monoclinic (P21/c) HfO2 with Mg on 6.25% of the cation sites and W on 6.25% of the cation sites, stress-free, one quasi-random Hf28Mg2W2O64 cell / r2SCAN+rVV10 / effective coordination number of Mg 5.6 / mean bond length of Mg 2.107 Å / effective coordination number of Hf 6.6 / mean bond length of Hf 2.120 Å / effective coordination number of W 6.4 / mean bond length of W 1.971 Å
amorphous oxide of Ga and Zn in the atomic ratio 2:1, O atom (bonded to 1 Ga and 2 Zn; 3.06 Å from the defect) at an O vacancy holding one H (charge +1; as H on metal; the missing O was bonded to 2 Ga and 1 Zn; nearest metals Zn at 1.9 Å, Ga at 2.0 Å, Ga at 2.5 Å, Ga at 3.1 Å and Ga at 3.2 Å) / LAK on r2SCAN geometries (remark: such values missed their lab check; a learned potential made the glass) / quadrupole coupling C_Q of ¹⁷O 5.14 MHz
Si dangling bond with threefold C back-bonding near the nitrided SiO₂/4H-SiC interfaces on the polar c-plane faces, 0.7 Å into the 4H-SiC from interface 1, the Si face, (0001), of 4H-SiC against nitrided SiO2, total charge 0, reaction: Si-H + HCl → Si-Cl + H2 / hybrid DFT (HSE06) (remark: one path at one site in one model; not checked against measurements) / forward barrier 1.17 eV
Si₂H₆* dissociation to 2 SiH₃* on the Si termination of NbSi₂(101̄2), precovered with 5.2 I per nm², 1.53 nm² surface supercell / harmonic transition-state theory on rev-vdW-DF2 (remark: this method missed its lab check on clean surfaces' barriers; the layer rearranges into a higher form than its reference, and a lower one may exist; an adsorbed state may be short-lived; no saddle, and the path may rise further) / log10 of the backward rate constant in s⁻¹ (300 °C, per site at unit coverages) -9.3
the aqueous cleavage of the B-O bond of BF2-OSi(OH)3 (a cluster model of borosilicate glass) by HF with H3PO4, 3 further explicit waters, etchant at 1 mol/L, its parts already together, associative path / r2SCAN-D4/SMD//B3LYP-D4 (remark: this method missed its lab check; the change with temperature is unreliable; rough, as its top isn't a saddle) / log10 of the Eyring rate per bond in s⁻¹ (80 °C, 1 mol/L of preassociated etchant) 0.4 / log10 of the Eyring rate per bond in s⁻¹ (160 °C, 1 mol/L of preassociated etchant) 3.1
α-gallium oxide [R3̄c], substitutional Ni on the Ga site (Ni_{Ga}), charge state -1, 2 unpaired electrons / DFT (PBEsol) / distance from Ni to O (the 3 nearest O) 2.01 Å / stretching force constant between Ni and O (the 3 nearest O) 4.4 eV/Å² / distance from Ni to O (the 4th to 6th nearest O) 2.09 Å / stretching force constant between Ni and O (the 4th to 6th nearest O) 2.3 eV/Å²
the gas-phase dissociative ionization e⁻ + RhCp(CO)(thf) → RhCp(thf) + CO⁺ + 2 e⁻, thf: tetrahydrofuran / B2GP-PLYP-D3(BJ)//ωB97X-D3(BJ) (remark: not checked against measurements) / thermochemical threshold energy at 0 K 16.57 eV
In₂O₃(111) (bixbyite, clean surface), Cl atom (in Cl3Zr; bonded to Zr, and to In of the surface; one of 2 alike) of reacted ZrCl4 (split into Cl3Zr (on In and O) and Cl (on In)), at a coverage of 0.56/nm² / HSE06 ΔSCF on r2SCAN+rVV10 geometries (remark: its lab check passed, but had no case like this; other products may be lower) / core-level Cl 2p3/2 binding energy (from the vacuum level of the adsorbate-free surface, calibrated to one measured line) 203.79 eV